First-principles data

compound; space group; case; functional; remark; result; lab value
corundum-type vanadium(III) oxide; R-3c; -; PBEsol; -; "density of electronic states g(E) within roughly 0.4 eV on either side of the Fermi level 0.514 states/eV per atom; spin polarization near the Fermi level 22.56 %; largest on-site spin moment 0.868 μB"; ordered moment 1.2 μB (for V)
FeB-type manganese monoboride; Pnma; -2% equibiaxial strain in (100); r2SCAN; -; "longest Mn bond length in the first coordination shell 2.216 Å; out-of-plane strain ε⊥ for the (100) orientation 1.676 %"; -
tetragonal NiPdGe; P4/nmm; uniaxially strained by -1% along [001]; LDA; -; calculated band-gap energy 0.00 eV; -
cubic InCoIrTi; F-43m; -; PBEsol+DMFT; -; "maximum long-time d-shell magnetic moment in the paramagnetic phase 0.845 μB; instantaneous d-shell moment (maximum over sites) 1.566 μB; mass enhancement m*/m 2.553"; -
ilmenite nickel(II) titanate; -; -; DSH; not the ground state; largest on-site spin moment 1.834 μB; ordered moment 2.2 μB (trigonal, for Ni, 4.2 K)
rhombohedral Sb₂InGaS₆; R3; -; WC; -; harmonic average of the effective mass of holes over crystal directions 0.559 m_0; -
tetragonal Au₂RuCo; I-4m2; -; HSE06; without LO-TO splitting; ω_max(Γ) 186 cm-1; -
tetragonal InCuSc₂; P4/mmm; -; PBEsol; -; Debye temperature from elastic constants 335.2 K; -
Ge2O3; R-3; -; rVV10; -; conduction-band effective mass 1.35 m_0; -
triclinic Al₂Be₂Si₂P₃N₃; P1; -; optPBE-vdW; -; calculated band-gap energy 1.05 eV; -
orthorhombic Al₂Co₃Ge₂; Immm; +0.5% equibiaxial strain in (100); SOGGA; -; density of electronic states g(E) within roughly 0.2 eV on either side of the Fermi level 0.471 states/eV per atom; -
LiCdBO3; P-1; -; r2SCAN; -; total (electronic + ionic) dielectric constant 7.5; -
tetragonal In₂BaO₄; I4₁/amd; using the BaAu₂O₄ cell parameters; EV93; -; "mean clamped-ion dielectric constant 4.025; polarization-averaged long-wavelength refractive index 2.006; extraordinary minus ordinary refractive index 0.045"; -
orthorhombic BaTeSeS; Pmm2; -; HSE06; -; mean atomic volume 30.1 Å³ per atom; -
monoclinic InCdMgKSe₂S₂; C2; -; PBEsol; -; total (electronic + ionic) dielectric constant 9.0; -
Nb2Cu; I4/mcm; -; r2SCAN; -; minimum optical phonon frequency ω_min at the Γ point (imaginary modes negative) 94.23 cm-1; -